Calculated properties

Q: What does B2GP-PLYP-D3(BJ)//ωB97X-D3(BJ) give for gaseous Ga(OH)(Me-amd)2 (name: bis(N,N'-dimethylacetamidinato)(hydroxo)gallium) (remark: not checked against measurements; the ion is at best metastable)?
A: The vertical detachment energy of the rearranged negative ion is 2.40 eV.

Task: estimate the CCSD(T)//ωB97X-D3(BJ) result for the gas-phase dissociative ionization e⁻ + GaCl2(NMe3) → GaCl(NMe3) + Cl⁺ + 2 e⁻ (remark: not checked against measurements).
Answer: thermochemical onset at 0 K 15.58 eV